Simulation summary

Crystal, Symmetry, System, Functional, Remark, Direction-averaged hole mass mh (harmonic mean) [m₀]
LiCu7O4, C2/m, -, PBE+D3(BJ), doubtful, 0.415
perovskite GaO3Y, -, -, r²SCAN+rVV10, -, 1.208
In2B2N3P, Pmm2, at 2 GPa, GLLB-SC, doubtful, 0.461
BaK2S2, P-3m1, -, DFT (PBEsol), doubtful, 2.474